| Compound | Symmetry | Functional | Elastic constant C33 [GPa] | Elastic constant C44 [GPa] | Poisson's ratio (Hill average) | Longitudinal speed of sound in a polycrystal [km/s] | Transverse speed of sound in a polycrystal [km/s] | Elastic Debye temperature [K] |
|---|---|---|---|---|---|---|---|---|
| MnRuAl | P4/nmm | HSE06 | 364.0 | 186.4 | 0.242 | 7.201 | 4.203 | 601.8 |